crystal & symmetry & system & functional & remark & result \\
\hline
bare Cu(111) surface versus a methylated amorphous SiO2 surface used to model SiOCH, with 2.8 Si-CH3 and 1.4 OH per nm² & - & initial uptake of bis(diethylamino)silane after the inhibitor (dimethylamino)trimethylsilane (100 Pa; a layer with a one-molecule gap in each cell wherever it stays, which leaves SiOCH with none), partial pressure of the precursor: 10 Pa & transition-state theory on rev-vdW-DF2//r2SCAN+rVV10 (no better than guessing on published processes) & this method missed its lab check on sticking probabilities; first steps on ideal surfaces, not a film's selectivity; one patch of a glass that a learned potential made; the slab may have a lower form; this approach missed its lab check on selectivity; uptake on Cu(111) may be too high; uptake on SiOCH may be too high & log10 of the Cu(111)/SiOCH uptake rate ratio at 150 °C 2.6; log10 of the Cu(111)/SiOCH uptake rate ratio at 250 °C 3.5; log10 of the Cu(111)/SiOCH uptake rate ratio at 350 °C 4.2 \\
Zr2CS MAX phase & P63/mmc, hexagonal & r2SCAN-relaxed structure & HSE06 & - & mean Fermi velocity v_F 7.33 ×10⁵ m/s \\
ordered Sc0.125Al0.875N & Cm, monoclinic & Sc-site Y, atomically ordered alloy & HSE06 & - & ZPL energy for electron capture by the +1 charge state 4.88 eV; Franck–Condon shift for electron capture at charge +1 0.77 eV; avg. phonon energy (e⁻ capture at q = +1) 71 meV; lower-bound Huang-Rhys factor for capture of an electron by the defect with charge +1 10.8; classical ΔE_b for nonradiative electron capture at charge +1 5.49 eV; free-to-bound emission peak (radiative electron capture, initial q = +1) 4.11 eV \\
isolated slab with 4 metal-atom layers built from bulk non-polar Pbcn Hf0.5Zr0.5O2 in the (110) orientation & - & indices based on a 5.0 × 5.7 × 5.2 Å unit cell, layered Hf/Zr ordering, bare surfaces & r2SCAN+rVV10 & not checked against measurements & bond length averaged over cation layer 1 as counted from each of the two surfaces 2.062 Å; bond length averaged over cation layer 2 as counted from each of the two surfaces 2.087 Å \\
an isolated pair of neutral Pd and Re atoms & - & lowest electronic state found, classical scattering by the repulsive part of the potential, by centre-of-mass energy & scalar-relativistic ωB97M-V & not checked against measurements & diffusion cross section at 100 eV 4.95 Å²; diffusion cross section at 300 eV 3.33 Å²; diffusion cross section at 1000 eV 1.99 Å²; diffusion cross section at 3000 eV 1.13 Å² \\
CCCCC adsorbed on Al-terminated RuAl(100) & - & - & optB88-vdW//rev-vdW-DF2 & the same calculation in rev-vdW-DF2 missed its lab check & formation energy relative to CH4(g) and H2(g) 9.08 eV \\
Hf(NMe2)4 adsorbed on bare RuO2(110) & - & coverage 0.85 per nm², reacted: its Hf on 3 O and 1 Ru, 2 of its N on 1 Ru, rearranged, and in the adsorbate 1 N-N bond formed & rev-vdW-DF2 & the same calculation in r2SCAN+rVV10 missed its lab check; other products may be lower & adsorption energy with surface reaction, referenced to the gas-phase molecule (exothermic negative) -4.48 eV \\
isolated system of one neutral ruthenium atom and one neutral xenon atom & - & lowest electronic state obtained, classical binary collision, repulsive part of the potential only, energy in the centre-of-mass frame & scalar-relativistic r2SCAN & not checked against measurements & diffusion cross section at 100 eV 5.48 Å²; diffusion cross section at 300 eV 3.55 Å²; diffusion cross section at 1000 eV 1.97 Å²; diffusion cross section at 3000 eV 1.07 Å² \\
wurtzite-phase Al0.67Sc0.33N (0001) layer between two grounded N-terminated WN (0001) contacts & - & 8-cation-layer monodomain film, minority cations ordered in zigzag chains, sharp interfaces, NiAs-structure WN electrodes strained to the film lattice & r2SCAN+rVV10 & not checked against measurements; an electrode reconstructed; a band edge is near the Fermi level in r2SCAN+rVV10, so carriers may spill into the film & P_z(film center)/P_z(bulk) 102 % \\
WSi2 (tungsten silicide) & I4/mmm, tetragonal & W self-interstitial & r2SCAN + defect scattering theory & not checked against measurements; only the initial slope, as a whole at.% may add far less; a host atom left its site as it relaxed & Tr(Δρ_0)/(3c) (c → 0) 155 μΩ cm per at.%; residual resistivity increase per at.% of defects along [100], dilute limit 117 μΩ cm per at.%; c-axis residual resistivity per atomic percent in the dilute limit 230 μΩ cm per at.% \\
gas-phase abstraction Mo(N(CH3)2)4 + OH → Mo(CH3NCH2)(N(CH3)2)3 + H2O & - & - & r2SCAN-D4//ωB97X-D3(BJ) & the same calculation in ωB97M-V missed its lab check on activation energies; spin-contaminated; part of the path wasn't followed, so the barrier may be higher & enthalpy barrier at 298 K with respect to the free reactants on the doublet potential energy surface -194.6 kJ/mol \\
ethyl mercaptan adsorbed on a bare Cu2O(111) surface & - & molecularly adsorbed at 0.81 per nm² & r2SCAN+rVV10 & distant slab atoms move, so it may depend on the cell's size; the surface is metastable, as it has a lower form & net charge of the adsorbed species by Bader partitioning 0.16 e; adsorption-induced vacuum level shift -0.96 eV \\
hydrogen interstitial close to the amorphous Al2O3/amorphous InGaZnO4 interface & - & d = 2.1 Å from interface 1 into a-InGaZnO4, bonding: 1 O (q = +1), 1 Zn (q = -1) & HISS & one site in one model; shallow levels aren't counted & q for E_VBM ≤ E_F ≤ E_CBM in a-InGaZnO4 1 e \\
gas-phase reaction NiCp2 → NiCp + Cp & - & - & PBE0-D3(BJ) & not checked against measurements & reaction enthalpy at 298 K 342.6 kJ/mol; molar reaction entropy at 298 K, 1 bar 206 J/(mol K) \\
a 5-layer stack of BN in Ab Ca Ab Ca Ab stacking & - & sites lettered from the bottom, anions in capitals & optB86b-vdW & not checked against measurements & E_VBM − E_vac (top side) -5.909 eV; E_CBM − E_vac (top side) -1.556 eV \\
β-Ga2O3 & C2/m, monoclinic & Ga-site Tc, Ga site, CN = 6 (O), d_avg = 2.00 Å, M = 2 μB (q = +2), 3 μB (q = +1) & r2SCAN & the host also self-traps holes; such energies were too low in their lab check & vertical excitation energy from the VBM to the defect level, initial charge state +2 1.17 eV \\
monoclinic ZrO2 & P21/c & Al on Zr's site next to interstitial H, in its lowest form at each charge & r2SCAN & not checked against measurements & minimum eigenvalue of the elastic dipole tensor P(q = -2), electron chemical potential at the VBM (positive for a defect that expands the host) -12.3 eV; P_2 (principal elastic dipole components ordered P_1 ≤ P_2 ≤ P_3, positive = expansive), q = -2, E_F = E_VBM -0.1 eV; P_1 in the -2 charge state for E_F = E_v (elastic dipole principal values ordered P_1 ≥ P_2 ≥ P_3, positive for dilatation of the crystal) 5.6 eV \\
single Rh adatom on Rh(111) at −1.5% biaxial strain & - & - & transition-state theory on RPBE with PBEsol's prefactor & not checked against measurements & hopping rate per path in the easiest direction at 25 °C 8.3e+09 s⁻¹; hopping rate per path in the easiest direction at 100 °C 2.5e+10 s⁻¹; hopping rate per path in the easiest direction at 250 °C 8.7e+10 s⁻¹ \\
(Y_Hf, V_O) defect pair at the 180° domain wall parallel to (010) in the polar orthorhombic Pca2₁ phase of HfO2 & - & tetragonal mode preserved across the wall, polar layers in registry, charge state +1, defect pair at (0, 0, 0) and (0.25, -0.25, -0.25) in the nonpolar parent cell, 3-fold coordinated O site, one pair per 53 Å² of wall, wall motion with O remaining inside its cation tetrahedron & r2SCAN on r2SCAN+rVV10 geometries & not checked against measurements & pristine-wall migration barrier for the same area of wall 0.282 eV \\
Hf0.5Zr0.5O2 with tungsten on 6.25% of its cation sites and charge-compensating vacancies on 3.12% of its cation sites, in the polar orthorhombic Pca2_1 phase & - & zero stress, single Zr15Hf14W2O64 SQS, homogeneous polarization switching via the tetragonal phase & HSE06 on r2SCAN+rVV10 geometries & not checked against measurements; the tetragonal structure is distorted & ferroelectric switching barrier 43.2 meV per formula unit \\
the reaction H2O* → OH* + H* on Ru(0001) precovered with 1.9 (EtCp) per nm² & - & 1.59 nm² cell & rev-vdW-DF2 & this method missed its lab check on clean surfaces' barriers; the clean surface's cell may differ in width & difference in gas-referenced transition-state energy between the covered and clean surfaces (covered − clean) -0.08 eV \\
SiH3(NEt2) adsorbed on amorphous HfO2 with 6.7 OH per nm² & - & molecularly adsorbed at 0.84 per nm² & r2SCAN+rVV10 & not checked against measurements; one small patch, and a learned potential made the glass & binding energy to the surface (negative if bound) -1.13 eV \\
gas-phase electron-impact dissociative ionization In(SH) + e⁻ → In⁺ + SH + 2e⁻ & - & - & r2SCAN-D4//ωB97X-D3(BJ) & not checked against measurements & minimum energy thermochemically required for the reaction at 0 K 9.11 eV \\
clean NiSi(010) (Pnma setting, b the shortest axis) & - & I atom (bonded to Si of the surface) of reacted SiH2I2 (split into SiH2 (on Ni and Si), I (on Ni) and I (on Si)), adsorbate coverage of 0.89 per nm² & RPBE ΔSCF on r2SCAN+rVV10 geometries & not checked against measurements; the thin slab distorts; the surface is metastable, as it has a lower form; other products may be lower & ΔE_B(I 3d5/2) relative to Si-bonded I in SiH2I2 gas with the surface's pre-adsorption work function added -2.77 eV \\